DFT results

| formula | space group | case | method | result |
|---|---|---|---|---|
| L12 UTl3 | - | point defect La_{U}, 1 in 8 | DFT-LDA | average DOS within approximately ±0.4 eV of the Fermi level 1.647 states/eV per atom; spin polarisation of the electronic states near the Fermi level 7.23 %; total spin moment per cell 3.212 μ_B; highest spin magnetic moment among all atomic sites 2.491 μ_B |
| Mg2Sc3Pd4(0001) slab | P-3m1 | 8.7 Å film | HISS | work function φ 2.9 eV |
| rubidium hexachlorotellurate(IV) (Rb2TeCl6) | I4/m | (101) slab, 11.8 Å film | mBEEF | conduction band minimum below the vacuum level 3.6 eV |
| WAlO4(100) slab | Cmmm | 12.7 Å film | GGA-PBEsol | work function φ 7.2 eV |